Computed values

PBEsol on HSE06 geometries gives a N-site vacancy adjacent to a Mn dopant on a Ga site in wurtzite GaN [P6₃mc] (charge -1, spin 2, about C1 symmetry, nucleus: Ga with 3 N at 1.96 to 2.00 Å, 2.82 Å from the atom with the most spin) (remark: may be spin-contaminated; the isotropic part lacks core polarization) an isotropic hyperfine parameter a(⁶⁹Ga) of -44.5 MHz and a Ga-69 dipolar hyperfine constant A_dip (A∥ = A_iso + 2A_dip) of -2.01 MHz.